{"compound": "AlInO3", "space_group": "R3, No. 146", "method": "r²SCAN", "remark": "doubtful: it includes the strain energy of another functional's geometry", "relative energy taking the R32 atomic ordering with 75% unlike-species pairs as zero [meV per atom]": 0.882}